Formula  Space group  Case  Method  Remark  Fermi contact hyperfine parameter a of ¹¹⁵In [MHz]  Anisotropic ¹¹⁵In hyperfine interaction constant b (A∥ = a + 2b) [MHz]
bixbyite In2O3  Ia-3  N on O's site, charge 0, spin 1/2, about C1 symmetry, nucleus: In with 1 N at 2.13 Å and 5 O at 2.17 to 2.25 Å, 2.13 Å from the atom with the most spin  r2SCAN on HSE06 geometries  the isotropic part lacks core polarization  -197  -2.02
InGaZnO4  P2/m  V_{Zn}-V_{Zn}, Ga and Zn ordered in rows, charge -1, spin 1/2, about C1 symmetry, nucleus: In with 6 O at 2.08 to 2.27 Å, 4.67 Å from the atom with the most spin  HSE06  the isotropic part lacks core polarization  -1.35  0.54